formula; symmetry; theory; remark; formation energy referenced to the C2 phases of In3GaTe2Se2 and Al3GaTe2Se2 [meV/atom]
Al2InGaTe2Se2; No. 5; PBEsol; doubtful: the cell and its end members may not have kept one structure; -54.69